Simulation summary

We ran r2SCAN+rVV10 on Hf3GaN (Cmcm) and found that its mean atomic volume is 16 Å3/atom.